AuLaMgP₂ (P3m1, No. 156) by DFT (LDA) → elastic stiffness constant C13 56.05 GPa, elastic stiffness constant C33 146.2 GPa, elastic stiffness constant C44 31.95 GPa, Voigt-Reuss-Hill Poisson ratio ν_VRH 0.294, aggregate compressional wave velocity V_P 4.680 km s⁻¹, transverse sound velocity v_t of the polycrystalline aggregate 2.527 km s⁻¹
TiTaC (P31m, No. 157) by GAM → atomic volume 13.2 Å³/atom